Q: What does transition-state theory with Eckart tunneling on ωB97M-V//ωB97X-D3(BJ) give for the gas-phase protolysis WH2Cp2 + N2H4 → WH2(NH2NH)Cp + CpH (remark: this method missed its lab check on rates)?
A: The log10 of the rate constant in cm³ molecule⁻¹ s⁻¹ (100 °C, high-pressure limit) is -36.3, the log10 of the rate constant in cm³ molecule⁻¹ s⁻¹ (200 °C, high-pressure limit) is -31.7, the log10 of the rate constant in cm³ molecule⁻¹ s⁻¹ (300 °C, high-pressure limit) is -28.7 and the log10 of the rate constant in cm³ molecule⁻¹ s⁻¹ (400 °C, high-pressure limit) is -26.5.